According to HSE06, GePBr7 in R3 has a calculated smallest direct band-gap energy Eg,dir of 2.26 eV.